Computed values

| formula | symmetry | case | method | remark | result |
|---|---|---|---|---|---|
| Ta<sub>2</sub>NbV<sub>2</sub>C<sub>5</sub> | I4/mmm | - | PET-OMat-S (machine-learned potential) | - | lowest zone-centre optic mode frequency (negative when imaginary) 94.71 cm-1 |
| DyNi2Ge2 (dysprosium nickel germanide) | I4/mmm | - | HSE03 | - | mean density of states in a window of roughly ±0.4 eV centred on E<sub>F</sub> 0.486 states/eV per atom; spin polarization ratio near the Fermi energy -7.56 %; highest spin magnetic moment among all atomic sites 5.067 μ_B |
| Al<sub>3</sub>ZnCa<sub>3</sub>Ge<sub>2</sub> | P31m | copper on the germanium site, 1 out of 6 | HSE12s | - | mean density of states in a window of roughly ±0.4 eV centred on E<sub>F</sub> 0.280 states/eV per atom |
| Al<sub>2</sub>Ni<sub>3</sub>Co | P4mm | gallium on the aluminum site (next to 4 Co and 4 Ni), 1 out of 8 | LDA | doubtful: it includes the strain energy of another functional's geometry | substitutional energy 0.48 eV |
| L21 GaMnCo<sub>2</sub> | - | chromium on the manganese site, 1 out of 8 | GGA-PBEsol | - | substitutional energy 0.48 eV |
| (010)-oriented WMnGa<sub>2</sub>O<sub>8</sub> surface | Cmmm | thickness t = 10.0 Å | GGA-PBEsol | - | net magnetic moment μ 0.25 μB per atom |
| Ti2Ni-type RhHf<sub>2</sub> | - | - | r²SCAN | - | mean density of states in a window of roughly ±0.4 eV centred on E<sub>F</sub> 0.810 states/eV per atom |
| Ag<sub>7</sub>Au<sub>5</sub> | Pmm2 | neutral gold self-interstitial, supercell of 36 atoms, under silver-rich conditions | r²SCAN-L | doubtful: it includes the strain energy of another functional's geometry | formation energy E<sub>f</sub> 3.91 eV |
| PtPd4Se8 | R-3m | neutral Pt vacancy, 52-atom cell | MS0 | doubtful | mean density of states in a window of roughly ±0.4 eV centred on E<sub>F</sub> 0.328 states/eV per atom |
| Sr2Pd2Al | Fdd2 | (100) surface, 7.7 Å film | optB88-vdW | doubtful: it includes the strain energy of another functional's geometry | γ<sub>surf</sub> 0.94 J m-2 |
| (110)-oriented Zn<sub>4</sub>Au<sub>5</sub>Ge surface | P4/mmm | thickness t = 9.1 Å | r²SCAN | doubtful | mean density of states in a window of roughly ±0.2 eV centred on E<sub>F</sub> 0.257 states/eV per atom |
| chromium diarsenide | Pnn2 | - | PBEsol+DMFT | - | largest paramagnetic-state d-shell local moment at long times 2.469 μ_B; maximum short-time (τ = 0) d-shell moment 2.885 μ_B |
| (010)-oriented aluminium tetraoxycarbide surface | Cmc2<sub>1</sub> | thickness t = 8.6 Å | GGA-PBEsol | - | calculated energy band gap 0.58 eV |
| GaMnInF<sub>6</sub> | P312 | neutral interstitial lithium atom, cell size N<sub>atoms</sub> = 27 | r²SCAN | - | cell spin magnetic moment 14 μ_B; highest spin magnetic moment among all atomic sites 4.393 μ_B |
| SnPb<sub>3</sub>Se<sub>4</sub> | I4/mmm | neutral selenium vacancy (next to 5 Pb and 1 Sn), 32-atom supercell, referenced to the pure elements | SCAN+rVV10 | doubtful: it includes the strain energy of another functional's geometry | formation energy E<sub>f</sub> 2.26 eV |
| Ni<sub>2</sub>Pt<sub>3</sub>CoSi<sub>6</sub> | P4mm | - | SCAN+rVV10 | - | mean density of states in a window of roughly ±0.4 eV centred on E<sub>F</sub> 0.215 states/eV per atom |